First-principles data

Within r2SCAN, bcc tungsten is found to have a spectral width of the hyperbolic region of 0.00 eV, a metric chroma (C*) of 3, a CIELAB lightness of 79, a CIELAB a* of -2, a b* component in CIE L*a*b* color space of 3 and a lowest principal plasma energy of 7.52 eV. Within r2SCAN+U, monoclinic SrPbCu4O4 (P21/c) (temperature: 300) is found to have a lattice thermal conductivity along the most conductive direction at 300 K (BTE, r2SCAN+U) of 1.38 W/mK, a κ_l,avg (300 K, isotopically pure, BTE, r²SCAN+U) of 1.16 W/mK, a relative weight of four-phonon processes in the scattering of heat-conducting phonons at 300 K (r2SCAN+U Boltzmann transport) of 14.0 %, a Λ_50 (r2SCAN+U phonon BTE, 300 K) of 15.3 nm, a BTE-calculated LTC along the a axis at 300 K using r2SCAN+U of 1.13 W/mK and a lattice thermal conductivity along the b axis at 300 K (BTE, r2SCAN+U) of 0.96 W/mK. Within r2SCAN, rhombohedral CrZrV2O6 (R3) is found to have a fully quasi-harmonic mean linear thermal expansivity at T = 300 K computed with r2SCAN of 5.1 ppm/°C, a proportion of the positive part of the thermal expansion coefficient α at 300 K cancelled by phonons with Grüneisen parameter γ < 0, from the r2SCAN functional of 1 % and a r2SCAN lattice thermal conductivity to linear CTE ratio κ_L/α at 300 K of 3.12 MW/m. Within r2SCAN, cubic Dy3PbC (110) (Pm-3m) is found to have an electron work function of 2.69 eV. Within r2SCAN+rVV10, CuAlGeSiN4 (Pc) is found to have a net magnetization of 0.00 μB per atom. Within Boltzmann equation in the hybrid HSE06, with O's mass set to 64, 3R-CuRhO2 (temperature: 300, mass of: O, mass: 64.0) is found to have a relative coherence contribution to the lattice thermal conductivity at 300 K (BTE, HSE06, mass of one element modified) of 0.00 %, a four-phonon scattering fraction for heat-carrying phonons at 300 K (BTE, HSE06, one element's mass changed) of 11.0 %, a 50% heat accumulation mean free path Λ_50 at 300 K from the Boltzmann transport equation (HSE06, mass substitution on one element) of 129.4 nm, an a-axis lattice thermal conductivity at 300 K (BTE, HSE06, atomic mass of one element modified) of 55.23 W/mK, a BTE-calculated LTC along the b axis at 300 K using the HSE06 hybrid functional with one element assigned a different mass of 55.23 W/mK and a HSE06 phonon thermal conductivity in the c direction at 300 K from the Boltzmann transport equation with the mass of one atomic species changed of 47.30 W/mK. tetragonal ReAlSi (I4mm) was studied in r2SCAN (remark: without LO-TO splitting), where its highest phonon wavenumber at q = 0 (without LO–TO splitting) equals 481 1/cm. bcc silver was studied in r2SCAN, where its net magnetization equals 0.00 μB per atom.